Calculated properties

Σ3 (111)[1-10] symmetric tilt grain boundary in rock-salt HfN by r2SCAN (remark: not checked against measurements) -> grain boundary energy -0.118 J/m², excess volume per area 0.10 Å
Σ7 (0001) twist grain boundary in hcp Ru by r2SCAN (remark: this method missed its lab check) -> grain boundary energy 1.160 J/m², excess volume per area 0.14 Å